Computed values

Compound	Case	Functional	Remark	Core-level Si 2p3/2 binding-energy shift (relative to Si bonded to 3 Cl and Si in gaseous Si2Cl6) [eV]
SiO2 (amorphous, 4.1 surface OH per nm²)	Si atom (in Cl3Si2; bonded to 3 Cl and Si) of the adsorbed product of the step O-H* + (O)2Si(SiCl3)Cl* → (O)3Si(SiCl3)* + HCl (earlier: Si2Cl6 binds at O-H and loses Cl as HCl, then the grafted group loses Cl as HCl to another O-H; SiCl3 = trichlorosilyl), coverage 0.69 × 10¹⁴ cm⁻²	HSE06 ΔSCF on r²SCAN+rVV10 geometries	not checked against measurements; one small patch, and a learned potential made the glass; the surface is metastable, as it has a lower form; the product may have lower forms	-0.61